Simulation summary

amorphous WO3 with 4.1 OH per nm² (a model of tungsten's native oxide), carrying the product of O-H* + Ru(EtCp)2 → O-Ru(EtCp)* + EtCpH, reaction Ru(EtCp)* + H2 → RuH(EtCp)* + H* (with that H on an atom that held the fragment), 1.46 nm² periodic slab model
functional: r2SCAN+rVV10
remark: may be too low, as electrons probably enter the slab's coarsely sampled conduction band; one patch of a glass that a learned potential made
r(H–O) for the bond formed, product structure: 0.97 Å
r(Ru–H) for the bond formed, product structure: 1.59 Å

amorphous Al2O3 with 7.2 OH per nm², reaction HCOOH → CHO2* + H*, 1.11 nm² cell
functional: r2SCAN+rVV10
remark: one patch of a glass that a learned potential made; the slab has a lower form
r(H–O) for the bond formed, product structure: 1.06 Å